Calculations on orthorhombic Sr₂PtAs₃ (Fmmm) with r2SCAN+rVV10 yield a Bader volume averaged over Sr sites of 19.0 Å³, a Bader volume averaged over Pt sites of 28.2 Å³ and a Bader volume averaged over As sites of 26.9 Å³.